DFT results

N2 adsorbate on Ru(0001) predosed with 1.3 hfac per square nanometre, 1.59 nm² cell, hfac: hexafluoroacetylacetonate by rev-vdW-DF2 → adsorbate net charge from Bader charge analysis -0.20 e, work function change upon adsorption, ΔΦ -0.01 eV, highest harmonic wavenumber of the adsorbate 2141 cm^-1
H2 adsorbed on Mo(321) precovered with 7.2 Br per nm², 1.11 nm² cell by rev-vdW-DF2 → adsorbate net charge from Bader charge analysis -0.10 e, work function change upon adsorption, ΔΦ -0.01 eV, highest harmonic wavenumber of the adsorbate 2894 cm^-1
SiH2I2 adsorbed on Co/Si-terminated CoSi(100) precovered with 20.5 Co per nm², 1.17 nm² cell by rev-vdW-DF2 (remark: an adsorbed state may be short-lived; it may split as it lands) → adsorbate net charge from Bader charge analysis 0.08 e, work function change upon adsorption, ΔΦ -0.96 eV, highest harmonic wavenumber of the adsorbate 2150 cm^-1
SiH4 adsorbed on Si-terminated MnP-type RhSi(011) (axes b < a < c) precovered with 8.8 Cl per nm², 1.58 nm² cell by rev-vdW-DF2 → adsorbate net charge from Bader charge analysis 0.01 e, work function change upon adsorption, ΔΦ 0.02 eV, highest harmonic wavenumber of the adsorbate 2188 cm^-1